Simulation summary

Ag-Cu-In compound Ag4CuIn3 (P3m1), (11-20) surface, 7.7 Å film by DFT (r2SCAN) -> calculated energy gap 0.00 eV
CdZn2STe2 (P3m1) by HSE12 -> calculated energy gap 1.86 eV